Relaxed structures from a DFT study of SiH2I2 adsorbed on bare Ni(111)

They can include metastable forms and reference structures, such as a clean host or a free molecule. Learned potentials proposed many of the starting structures, and made any amorphous part.

A slab (H2I2Ni64Si, net moment 49.3 μB), relaxed in r2SCAN+rVV10 with the first 32 atoms held:
69
Lattice="9.8011 0 0 -4.9006 8.488 0 0 0 27" pbc="T T F"
Ni 0 1.415 5
Ni 2.45 1.415 5
Ni 4.901 1.415 5
Ni 7.351 1.415 5
Ni -1.225 3.537 5
Ni 1.225 3.537 5
Ni 3.675 3.537 5
Ni 6.126 3.537 5
Ni -2.45 5.659 5
Ni 0 5.659 5
Ni 2.45 5.659 5
Ni 4.901 5.659 5
Ni -3.675 7.781 5
Ni -1.225 7.781 5
Ni 1.225 7.781 5
Ni 3.675 7.781 5
Ni 1.225 0.707 7.001
Ni 3.675 0.707 7.001
Ni 6.126 0.707 7.001
Ni 8.576 0.707 7.001
Ni 0 2.829 7.001
Ni 2.45 2.829 7.001
Ni 4.901 2.829 7.001
Ni 7.351 2.829 7.001
Ni -1.225 4.951 7.001
Ni 1.225 4.951 7.001
Ni 3.675 4.951 7.001
Ni 6.126 4.951 7.001
Ni -2.45 7.073 7.001
Ni 0 7.073 7.001
Ni 2.45 7.073 7.001
Ni 4.901 7.073 7.001
Ni -1.213 2.1 9.03
Ni 1.236 2.108 8.993
Ni 3.688 2.107 8.983
Ni 6.14 2.109 8.994
Ni -2.439 4.233 8.987
Ni 0.014 4.233 8.986
Ni 2.461 4.235 8.982
Ni 4.913 4.236 8.982
Ni -3.663 6.373 9.014
Ni -1.213 6.365 8.995
Ni 1.238 6.373 9.013
Ni 3.688 6.365 8.985
Ni -4.892 8.483 8.984
Ni -2.445 8.482 8.99
Ni 0.018 8.483 8.992
Ni 2.466 8.482 8.983
Ni 3.696 7.733 10.928
Ni 0.02 1.417 11.013
Ni 2.497 1.417 10.96
Ni 4.896 1.417 10.963
Ni 7.372 1.416 11.013
Ni -1.204 3.542 10.979
Ni 1.25 3.54 10.968
Ni 3.696 3.529 10.97
Ni 6.14 3.541 10.969
Ni -2.424 5.636 10.982
Ni 0.016 5.636 10.981
Ni 2.474 5.627 10.975
Ni 4.919 5.627 10.975
Ni -3.651 7.746 11.018
Ni 1.243 7.746 11.017
Ni -1.205 7.757 10.964
I 0.874 0.488 13.337
I 6.511 0.482 13.33
H 3.7 6.458 14.062
Si 3.693 7.91 14.352
H 3.69 8.2 15.811

A slab (H2I2Ni64Si, net moment 49.6 μB), relaxed in r2SCAN+rVV10 with the first 32 atoms held:
69
Lattice="9.8011 0 0 -4.9006 8.488 0 0 0 27" pbc="T T F"
Ni 0 1.415 5
Ni 2.45 1.415 5
Ni 4.901 1.415 5
Ni 7.351 1.415 5
Ni -1.225 3.537 5
Ni 1.225 3.537 5
Ni 3.675 3.537 5
Ni 6.126 3.537 5
Ni -2.45 5.659 5
Ni 0 5.659 5
Ni 2.45 5.659 5
Ni 4.901 5.659 5
Ni -3.675 7.781 5
Ni -1.225 7.781 5
Ni 1.225 7.781 5
Ni 3.675 7.781 5
Ni 1.225 0.707 7.001
Ni 3.675 0.707 7.001
Ni 6.126 0.707 7.001
Ni 8.576 0.707 7.001
Ni 0 2.829 7.001
Ni 2.45 2.829 7.001
Ni 4.901 2.829 7.001
Ni 7.351 2.829 7.001
Ni -1.225 4.951 7.001
Ni 1.225 4.951 7.001
Ni 3.675 4.951 7.001
Ni 6.126 4.951 7.001
Ni -2.45 7.073 7.001
Ni 0 7.073 7.001
Ni 2.45 7.073 7.001
Ni 4.901 7.073 7.001
Ni -1.213 2.127 8.999
Ni 1.236 2.12 8.989
Ni 3.69 2.118 8.99
Ni 6.141 2.123 9.005
Ni -2.438 4.227 9.022
Ni 0.012 4.239 8.981
Ni 2.455 4.232 9.001
Ni 4.918 4.234 8.995
Ni -3.661 6.354 8.987
Ni -1.212 6.353 8.986
Ni 1.229 6.352 8.997
Ni 3.687 6.355 8.986
Ni -4.889 8.484 8.986
Ni -2.439 8.482 8.985
Ni 0.013 8.484 8.991
Ni 2.461 8.483 8.984
Ni 0.027 1.377 10.957
Ni 2.476 1.392 10.971
Ni 4.915 1.388 10.97
Ni 7.379 1.383 10.965
Ni -1.194 3.527 11.002
Ni 1.271 3.515 10.989
Ni 3.685 3.524 10.967
Ni -2.438 5.674 10.957
Ni 0.025 5.676 10.975
Ni 2.482 5.657 10.978
Ni 4.911 5.667 10.964
Ni -3.654 7.773 10.975
Ni -1.206 7.778 10.974
Ni 1.25 7.776 10.979
Ni 3.696 7.768 10.976
Ni 6.138 3.525 11.056
I -0.022 4.082 13.366
I 5.737 3.6 13.634
H 8.056 1.311 13.769
Si 7.926 2.666 14.355
H 7.998 2.695 15.84

A slab (H2I2Ni64Si, net moment 48.2 μB), relaxed in r2SCAN+rVV10 with the first 32 atoms held:
69
Lattice="9.8011 0 0 -4.9006 8.488 0 0 0 27" pbc="T T F"
Ni 0 1.415 5
Ni 2.45 1.415 5
Ni 4.901 1.415 5
Ni 7.351 1.415 5
Ni -1.225 3.537 5
Ni 1.225 3.537 5
Ni 3.675 3.537 5
Ni 6.126 3.537 5
Ni -2.45 5.659 5
Ni 0 5.659 5
Ni 2.45 5.659 5
Ni 4.901 5.659 5
Ni -3.675 7.781 5
Ni -1.225 7.781 5
Ni 1.225 7.781 5
Ni 3.675 7.781 5
Ni 1.225 0.707 7.001
Ni 3.675 0.707 7.001
Ni 6.126 0.707 7.001
Ni 8.576 0.707 7.001
Ni 0 2.829 7.001
Ni 2.45 2.829 7.001
Ni 4.901 2.829 7.001
Ni 7.351 2.829 7.001
Ni -1.225 4.951 7.001
Ni 1.225 4.951 7.001
Ni 3.675 4.951 7.001
Ni 6.126 4.951 7.001
Ni -2.45 7.073 7.001
Ni 0 7.073 7.001
Ni 2.45 7.073 7.001
Ni 4.901 7.073 7.001
Ni -1.21 2.123 8.99
Ni 1.233 2.121 9.004
Ni 3.68 2.12 8.982
Ni 6.13 2.118 8.986
Ni -2.435 4.238 8.96
Ni 2.453 4.246 8.978
Ni 0.01 4.253 9
Ni 4.906 4.262 9.017
Ni -3.667 6.361 8.987
Ni -1.195 6.358 9.023
Ni 1.219 6.353 9.004
Ni 3.672 6.355 9.011
Ni -4.886 8.47 8.984
Ni -2.458 8.466 9.012
Ni 0.005 8.477 8.979
Ni 2.46 8.47 9.003
Ni -2.471 5.586 10.937
Ni 0.011 1.415 10.963
Ni 2.47 1.433 10.962
Ni 4.942 1.445 10.97
Ni 7.36 1.425 10.97
Ni -1.232 3.501 10.959
Ni 1.245 3.478 10.983
Ni 3.711 3.519 10.968
Ni 6.141 3.514 10.973
Ni 4.912 5.63 11.023
Ni 2.478 5.651 10.985
Ni -3.638 7.782 11.034
Ni 1.257 7.809 10.953
Ni 3.657 7.806 10.985
Ni -1.18 7.879 11.028
Ni 0.001 5.648 11.139
H -1.234 8.2 12.538
Si -1.486 6.465 12.626
I 1.415 4.746 13.182
I 4.768 7.231 13.186
H -1.565 6.414 14.109

A slab (H2I2Ni64Si, net moment 38.2 μB), relaxed in rev-vdW-DF2 with the first 32 atoms held:
69
Lattice="9.8913 0 0 -4.9457 8.5661 0 0 0 27.2484" pbc="T T F"
Ni 0 1.428 5.046
Ni 2.472 1.428 5.046
Ni 4.946 1.428 5.046
Ni 7.419 1.428 5.046
Ni -1.236 3.57 5.046
Ni 1.236 3.57 5.046
Ni 3.709 3.57 5.046
Ni 6.182 3.57 5.046
Ni -2.473 5.711 5.046
Ni 0 5.711 5.046
Ni 2.473 5.711 5.046
Ni 4.946 5.711 5.046
Ni -3.709 7.853 5.046
Ni -1.236 7.853 5.046
Ni 1.236 7.853 5.046
Ni 3.709 7.853 5.046
Ni 1.236 0.714 7.065
Ni 3.709 0.714 7.065
Ni 6.182 0.714 7.065
Ni 8.655 0.714 7.065
Ni 0 2.855 7.065
Ni 2.472 2.855 7.065
Ni 4.946 2.855 7.065
Ni 7.419 2.855 7.065
Ni -1.236 4.997 7.065
Ni 1.236 4.997 7.065
Ni 3.709 4.997 7.065
Ni 6.182 4.997 7.065
Ni -2.473 7.138 7.065
Ni 0 7.138 7.065
Ni 2.473 7.138 7.065
Ni 4.946 7.138 7.065
Ni 2.477 0 9.079
Ni 4.954 0 9.077
Ni 1.245 2.136 9.082
Ni 3.716 2.13 9.115
Ni 6.187 2.135 9.083
Ni 8.662 2.123 9.101
Ni 0.013 4.276 9.068
Ni 2.487 4.271 9.079
Ni 4.945 4.271 9.079
Ni 7.419 4.275 9.068
Ni -3.699 6.433 9.075
Ni -1.229 6.42 9.067
Ni 1.24 6.434 9.076
Ni 3.716 6.42 9.07
Ni -4.94 8.559 9.088
Ni 2.48 8.56 9.088
Ni -0.018 1.448 11.106
Ni 2.494 1.414 11.104
Ni 4.943 1.414 11.105
Ni 7.455 1.448 11.105
Ni -1.228 3.585 11.063
Ni 1.218 3.583 11.069
Ni 6.215 3.582 11.071
Ni -2.452 5.689 11.065
Ni -0.004 5.691 11.066
Ni 2.439 5.716 11.084
Ni 4.997 5.719 11.083
Ni -3.687 7.794 11.109
Ni -1.228 7.811 11.054
Ni 1.233 7.796 11.107
Ni 3.718 7.821 11.081
Ni 3.718 3.515 11.158
H 3.746 3.333 12.715
Si 3.722 5.067 12.737
I 1.197 0.671 13.225
I 6.248 0.668 13.223
H 3.73 5.216 14.227

A slab (H2I2Ni64Si, net moment 39.6 μB), relaxed in vdW-DF2 with the first 32 atoms held:
69
Lattice="10.2343 0 0 -5.1172 8.8632 0 0 0 28.1934" pbc="T T F"
Ni 0 1.478 5.221
Ni 2.558 1.478 5.221
Ni 5.118 1.478 5.221
Ni 7.676 1.478 5.221
Ni -1.279 3.693 5.221
Ni 1.279 3.693 5.221
Ni 3.837 3.693 5.221
Ni 6.397 3.693 5.221
Ni -2.558 5.909 5.221
Ni 0 5.909 5.221
Ni 2.558 5.909 5.221
Ni 5.118 5.909 5.221
Ni -3.837 8.125 5.221
Ni -1.279 8.125 5.221
Ni 1.279 8.125 5.221
Ni 3.837 8.125 5.221
Ni 1.279 0.738 7.31
Ni 3.837 0.738 7.31
Ni 6.397 0.738 7.31
Ni 8.955 0.738 7.31
Ni 0 2.954 7.31
Ni 2.558 2.954 7.31
Ni 5.118 2.954 7.31
Ni 7.676 2.954 7.31
Ni -1.279 5.17 7.31
Ni 1.279 5.17 7.31
Ni 3.837 5.17 7.31
Ni 6.397 5.17 7.31
Ni -2.558 7.386 7.31
Ni 0 7.386 7.31
Ni 2.558 7.386 7.31
Ni 5.118 7.386 7.31
Ni 0 0.001 9.386
Ni 2.558 0.001 9.392
Ni 1.279 2.216 9.391
Ni 3.837 2.214 9.388
Ni 6.395 2.215 9.389
Ni 8.954 2.214 9.39
Ni -2.559 4.431 9.393
Ni 0.001 4.432 9.391
Ni 2.557 4.431 9.388
Ni 5.116 4.43 9.39
Ni -3.838 6.648 9.391
Ni -1.279 6.648 9.39
Ni 3.837 6.648 9.386
Ni 1.279 6.656 9.407
Ni 0.007 8.859 9.407
Ni 2.55 8.859 9.406
Ni 2.565 5.897 11.447
Ni 3.847 8.124 11.444
Ni -0.002 1.483 11.456
Ni 2.555 1.48 11.462
Ni 5.107 1.493 11.451
Ni 7.676 1.491 11.45
Ni -1.282 3.695 11.464
Ni 1.277 3.693 11.462
Ni 3.834 3.694 11.461
Ni 6.393 3.697 11.462
Ni -2.563 5.907 11.461
Ni -0.01 5.9 11.453
Ni 5.117 5.905 11.453
Ni -3.841 8.125 11.462
Ni -1.297 8.124 11.452
Ni 1.275 8.126 11.544
H 3.142 5.686 14.527
I 1.079 8.234 14.588
I 5.211 8.165 15.136
Si 3.077 6.893 15.374
H 2.86 6.59 16.802

A slab (H2I2Ni64Si, net moment 37.7 μB), relaxed in rev-vdW-DF2 with the first 32 atoms held:
69
Lattice="9.8913 0 0 -4.9457 8.5661 0 0 0 27.2484" pbc="T T F"
Ni 0 1.428 5.046
Ni 2.472 1.428 5.046
Ni 4.946 1.428 5.046
Ni 7.419 1.428 5.046
Ni -1.236 3.57 5.046
Ni 1.236 3.57 5.046
Ni 3.709 3.57 5.046
Ni 6.182 3.57 5.046
Ni -2.473 5.711 5.046
Ni 0 5.711 5.046
Ni 2.473 5.711 5.046
Ni 4.946 5.711 5.046
Ni -3.709 7.853 5.046
Ni -1.236 7.853 5.046
Ni 1.236 7.853 5.046
Ni 3.709 7.853 5.046
Ni 1.236 0.714 7.065
Ni 3.709 0.714 7.065
Ni 6.182 0.714 7.065
Ni 8.655 0.714 7.065
Ni 0 2.855 7.065
Ni 2.472 2.855 7.065
Ni 4.946 2.855 7.065
Ni 7.419 2.855 7.065
Ni -1.236 4.997 7.065
Ni 1.236 4.997 7.065
Ni 3.709 4.997 7.065
Ni 6.182 4.997 7.065
Ni -2.473 7.138 7.065
Ni 0 7.138 7.065
Ni 2.473 7.138 7.065
Ni 4.946 7.138 7.065
Ni -1.225 2.137 9.072
Ni 1.245 2.144 9.085
Ni 3.712 2.139 9.07
Ni 6.183 2.136 9.071
Ni -2.462 4.271 9.053
Ni 0.005 4.291 9.092
Ni 2.471 4.283 9.076
Ni 4.952 4.299 9.092
Ni -3.709 6.429 9.077
Ni -1.216 6.424 9.098
Ni 1.231 6.416 9.093
Ni 3.703 6.417 9.097
Ni -4.933 8.553 9.082
Ni -2.483 8.552 9.092
Ni 0.01 8.563 9.063
Ni 2.487 8.554 9.08
Ni -2.519 5.635 11.041
Ni 0.003 1.426 11.058
Ni 2.484 1.444 11.087
Ni 7.415 1.437 11.064
Ni 4.979 1.456 11.098
Ni -1.253 3.536 11.067
Ni 1.241 3.51 11.091
Ni 6.189 3.542 11.068
Ni 3.73 3.559 11.062
Ni 2.496 5.713 11.096
Ni 4.952 5.672 11.125
Ni -1.197 7.927 11.121
Ni 1.256 7.878 11.054
Ni 3.68 7.891 11.097
Ni -0.006 5.712 11.233
Ni -3.667 7.853 11.155
H 3.732 0.749 12.037
Si -1.497 6.501 12.713
I 4.824 7.214 13.249
I 1.397 4.78 13.268
H -1.574 6.542 14.212

A slab (H2I2Ni64Si, net moment 39 μB), relaxed in vdW-DF2 with the first 32 atoms held:
69
Lattice="10.2343 0 0 -5.1172 8.8632 0 0 0 28.1934" pbc="T T F"
Ni 0 1.478 5.221
Ni 2.558 1.478 5.221
Ni 5.118 1.478 5.221
Ni 7.676 1.478 5.221
Ni -1.279 3.693 5.221
Ni 1.279 3.693 5.221
Ni 3.837 3.693 5.221
Ni 6.397 3.693 5.221
Ni -2.558 5.909 5.221
Ni 0 5.909 5.221
Ni 2.558 5.909 5.221
Ni 5.118 5.909 5.221
Ni -3.837 8.125 5.221
Ni -1.279 8.125 5.221
Ni 1.279 8.125 5.221
Ni 3.837 8.125 5.221
Ni 1.279 0.738 7.31
Ni 3.837 0.738 7.31
Ni 6.397 0.738 7.31
Ni 8.955 0.738 7.31
Ni 0 2.954 7.31
Ni 2.558 2.954 7.31
Ni 5.118 2.954 7.31
Ni 7.676 2.954 7.31
Ni -1.279 5.17 7.31
Ni 1.279 5.17 7.31
Ni 3.837 5.17 7.31
Ni 6.397 5.17 7.31
Ni -2.558 7.386 7.31
Ni 0 7.386 7.31
Ni 2.558 7.386 7.31
Ni 5.118 7.386 7.31
Ni -1.277 2.22 9.375
Ni 1.288 2.212 9.389
Ni 3.834 2.216 9.392
Ni 6.395 2.215 9.373
Ni -2.553 4.437 9.371
Ni 0.019 4.421 9.4
Ni 2.564 4.427 9.393
Ni 5.108 4.444 9.436
Ni -3.83 6.646 9.401
Ni 1.279 6.644 9.374
Ni 3.849 6.648 9.394
Ni -1.279 6.652 9.389
Ni -5.108 8.854 9.389
Ni -0.016 8.854 9.402
Ni 2.57 8.852 9.406
Ni -2.561 8.861 9.461
Ni -0.034 1.498 11.412
Ni 5.164 1.494 11.426
Ni 7.668 1.497 11.445
Ni -1.293 3.685 11.446
Ni 6.422 3.678 11.446
Ni 2.543 5.927 11.415
Ni 1.295 8.137 11.437
Ni 2.55 1.475 11.495
Ni 1.244 3.708 11.503
Ni 3.884 3.705 11.506
Ni -2.567 5.861 11.493
Ni 0.056 5.88 11.473
Ni 5.13 5.877 11.511
Ni -3.847 8.14 11.495
Ni 3.789 8.163 11.503
Ni -1.258 8.193 11.585
Si -1.219 6.547 13.161
H -1.266 8.214 13.21
I 2.545 2.999 13.762
I 4.948 7.399 13.777
H -1.206 6.314 14.631
